First-principles data

Q: What does DFT (r2SCAN) give for Co4CuFeSc2C2 (I4/mmm) (at 4 GPa)?
A: The a-axis lattice constant is 5.306 Å, the c-axis length is 7.700 Å, the calculated density is 7.185 g cm⁻³, the nearest-neighbor distance averaged over all atoms is 2.041 Å, the shortest Sc nearest-neighbour distance is 2.653 Å and the distance from Sc to its farthest first-shell neighbor is 2.688 Å.

Q: What does hybrid DFT (HSE06) give for potassium tantalum niobium oxide (K3Ta2NbO9) (Cmmm)?
A: The a-axis lattice constant is 5.635 Å, the b-axis lattice constant is 16.91 Å, the c-axis length is 3.985 Å, the calculated density is 6.266 g cm⁻³ and the nearest-neighbor distance averaged over all atoms is 2.155 Å.